Computed values

MS-PBEl predicts that PdTa2 (space group P4/nmm) has a N(E) within ~0.2 eV of E_F of 0.782 states/eV per atom.

GGA-PBEsol predicts that V2Al (space group Cmcm) (+1% biaxial strain in the (010) plane) has a N(E) within ~0.2 eV of E_F of 0.921 states/eV per atom, an elastic strain energy of 1.509 meV/atom and a ⟨σ_∥⟩ (tension positive) of 1.686 GPa.

GGA-PBEsol gives AuGa2La3 (space group P4/mmm) (biaxial ε_∥ = -1.5%, (001) plane) a N(E) within ~0.2 eV of E_F of 0.915 states/eV per atom, an elastic strain energy of 2.226 meV/atom and a ⟨σ_∥⟩ (tension positive) of -0.633 GPa.

r2SCAN+SOC gives BaBi2Hf (space group R-3m) (biaxial ε_∥ = +2%, (0001) plane) a N(E) within ~0.2 eV of E_F of 0.229 states/eV per atom, a mean Fermi speed of 5.315 10⁵ m/s, an elastic strain energy of 6.034 meV/atom and a ⟨σ_∥⟩ (tension positive) of 1.396 GPa.

rSCAN predicts that CaLaNi (space group I4mm) has a N(E) within ~0.2 eV of E_F of 1.029 states/eV per atom.

r²SCAN gives GeSi3 (space group R-3) (+0.5% biaxial strain in the (0001) plane) (remark: doubtful: the average over energy may be far from the value at the Fermi level itself, and can even change the other way) a N(E) within ~0.2 eV of E_F of 0.064 states/eV per atom.

HSE06 predicts that Al2Pd3 (space group I4/mmm) has a N(E) within ~0.2 eV of E_F of 0.264 states/eV per atom.

HSE06 predicts that Ru5Pt (space group P-6m2) has a N(E) within ~0.2 eV of E_F of 0.733 states/eV per atom.

HSE12s+SOC gives AlNi3YZn (space group P2/m) a N(E) within ~0.2 eV of E_F of 0.472 states/eV per atom.

HSE06 gives CaZn4 (space group I4/mmm) (fixed CaAl4 cell) a N(E) within ~0.2 eV of E_F of 0.433 states/eV per atom.

optB86b-vdW predicts that AlGe (space group Cm) has a N(E) within ~0.2 eV of E_F of 0.225 states/eV per atom and a mean Fermi speed of 9.771 10⁵ m/s.

optB88-vdW gives Ge3La2Ni4Zn (space group P-4m2) a N(E) within ~0.2 eV of E_F of 0.654 states/eV per atom.

AM05 predicts that Ir3Ga2Al (space group P4/mmm) has a N(E) within ~0.2 eV of E_F of 0.372 states/eV per atom.

EV93 gives FeMnPt (space group Imm2) (fixed MnFeNi cell) (remark: doubtful: the run may have ended in a false, metastable or unconverged electronic or spin state) a N(E) within ~0.2 eV of E_F of 1.171 states/eV per atom, a mean Fermi speed of 3.274 10⁵ m/s, a spin polarisation in the vicinity of the Fermi level of -2.90 % and a maximum local spin moment of 0.446 Bohr magnetons.

HISS+SOC predicts that MoNbSe3Te (space group P3m1) (biaxial ε_∥ = -1%, (0001) plane) has a N(E) within ~0.2 eV of E_F of 0.362 states/eV per atom.

r2SCAN+SOC gives ordered Hf0.5Zr0.5PS (space group Imm2) (fixed HfZrAs2S2 cell) a N(E) within ~0.2 eV of E_F of 0.148 states/eV per atom.